## Ga3AlO6 [R3], neutral gallium monovacancy (VGa) (site 3 of 3), 40-atom host supercell, chemical potentials taken from the elemental phases
DFT (r2SCAN) results
E_form: 9.66 eV

## alpha-Ti [P6_3/mmc], neutral oxygen in an interstitial position (O_i), 36-atom host supercell, chemical potentials taken from the elemental phases
DFT-PBE results
E_form: -5.55 eV

## α-ZrSi, neutral interstitial silicon (Si_i), 32-atom host supercell, Si-rich regime
MACE-MPA-0 (machine-learned potential) results
E_form: 3.50 eV

## NaLuS2 [R-3m], neutral sulfur monovacancy (VS), 28-atom host supercell, chemical potentials taken from the elemental phases
MACE-MPA-0 (machine-learned potential) results
E_form: 4.37 eV

## Au5CuSn6 [P-3m1], neutral gold monovacancy (VAu) (site 3 of 3), 36-atom host supercell, chemical potentials taken from the elemental phases
DFT (r2SCAN) results
E_form: 0.48 eV

## TiMoS3Se [P3m1], neutral sulfur antisite on the molybdenum site (SMo), 24-atom host supercell, chemical potentials taken from the elemental phases
PBE+D3(BJ) results
E_form: 5.41 eV

## Li11Mg [P-6m2], neutral B interstitial, 48-atom cell, Li-rich
MACE-MPA-0 (machine-learned potential) results
E_form: 1.61 eV

## MoWSe4 [P-6m2], neutral selenium monovacancy (VSe) (next to 3 W), 24-atom host supercell, chemical potentials taken from the elemental phases
rev-vdW-DF2 results
E_form: 3.09 eV

## Ga5AlN6 [Cm], neutral gallium monovacancy (VGa) (site 4 of 5), 36-atom host supercell, chemical potentials taken from the elemental phases
PET-OMat-S (machine-learned potential) results
E_form: 7.16 eV

## A15 Mo3Ge [Pm-3n], neutral Ge vacancy, 32-atom cell, Mo-rich
PET-OMat-S (machine-learned potential) results
E_form: 2.19 eV

## tr6-CaSi2, neutral interstitial silicon (Si_i), 24-atom host supercell, Si-rich regime
PET-MAD-S 1.6 (machine-learned potential) results
E_form: 2.40 eV

## Cd2AsP3 [C2], neutral copper in an interstitial position (Cu_i), 24-atom host supercell, chemical potentials taken from the elemental phases
MACE-MPA-0 (machine-learned potential) results
E_form: 0.78 eV

## Ge3Si3N8 [Pm], neutral nitrogen monovacancy (VN) (site 3 of 8), 28-atom host supercell, chemical potentials taken from the elemental phases
PET-OMat-S (machine-learned potential) results
E_form: 3.11 eV

## scheelite-type BaWO4, neutral barium monovacancy (VBa), 24-atom host supercell, chemical potentials taken from the elemental phases
DFT-PBE results
remark: doubtful
E_form: 10.81 eV

## Zr2S3Te [P3m1], neutral tellurium monovacancy (VTe), 24-atom host supercell, chemical potentials taken from the elemental phases
r2SCAN+D3(BJ)-ATM+SOC results
remark: doubtful: it includes the strain energy of another functional's geometry
E_form: 1.14 eV

## L21 MnFe2Al, neutral manganese antisite on the aluminum site (MnAl), 32-atom host supercell, chemical potentials taken from the elemental phases
MACE-MPA-0 (machine-learned potential) results
E_form: 0.91 eV

## Ge2SiN4 [I-42d], neutral germanium monovacancy (VGe), 28-atom host supercell, chemical potentials taken from the elemental phases
DFT-PBE results
E_form: 7.77 eV

## AlGaN2 [P-4m2], neutral Al vacancy, 32-atom cell, from the pure elements
PBEsol+D3 results
remark: doubtful: it includes the strain energy of another functional's geometry
E_form: 8.86 eV

## Al5PAs4 [R3m], neutral phosphorus antisite on the arsenic site (PAs) (site 3 of 4), 40-atom host supercell, chemical potentials taken from the elemental phases
PET-OMat-S (machine-learned potential) results
E_form: -0.27 eV

## 1T-NbS2 [P-3m1], neutral S interstitial, under +1% of biaxial strain in the (0001) plane, 27-atom cell, Nb-rich
PET-OMAD-S (machine-learned potential) results
remark: doubtful: it includes the strain energy of another functional's geometry
E_form: 3.98 eV

## In2Al3As5 [Cm], neutral indium monovacancy (VIn), 30-atom host supercell, chemical potentials taken from the elemental phases
SevenNet-0+D3(BJ) (machine-learned potential) results
E_form: 1.86 eV

## TaMo2CrN4 [P-6m2], neutral tantalum monovacancy (VTa), 32-atom host supercell, chemical potentials taken from the elemental phases
DFT (LDA) results
remark: doubtful: it includes the strain energy of another functional's geometry
E_form: 3.73 eV

## SnSi5 [P31m], neutral silicon monovacancy (VSi) (site 5 of 5), 36-atom host supercell, Si-rich regime
DFT-PBE results
E_form: 3.19 eV

## CaGe2O5 [P-1], neutral O vacancy (site 2 of 5), 32-atom cell, from the pure elements
DFT (r2SCAN) results
E_form: 4.00 eV